Simulation summary

Q: What does r²SCAN give for an ordered alloy formed by replacing 1 out of every 16 Cu atoms with Zn in copper (Cu) [Fm-3m] (neutral Cu15Zn cell of symmetry Im-3m, in tension along [110], other stresses relaxed)?
A: The length of the most stretched Cu–Cu bond at 0% tensile strain is 2.525 angstrom, the length of the most stretched Cu–Cu bond at 1% tensile strain is 2.551 angstrom, the length of the most stretched Cu–Cu bond at 2.5% tensile strain is 2.590 angstrom, the length of the most stretched Cu–Cu bond at 5% tensile strain is 2.656 angstrom, the length of the most stretched Cu–Cu bond at 6.2% tensile strain is 2.690 angstrom and the length of the most stretched Cu–Cu bond at 7.5% tensile strain is 2.725 angstrom.